Crystal & Symmetry & Method & Remark & Energy of formation [eV per atom] \\
\hline
TiIr$_5$ & F$\bar{4}$3m & vdW-DF-cx & doubtful: it includes the strain energy of another functional's geometry & 0.15 \\